DFT results

## Cu(C₂O₄)₂(H₂O)²⁻ (aq), square pyramidal, doublet, ligand bound by 4 carboxyl O; ligand, in any protonation state: oxalate
B3LYP-D4/C-PCM with no outer waters results
Cu–O(carboxyl) bond length: 1.976 Å
Cu–OH₂ distance: 2.367 Å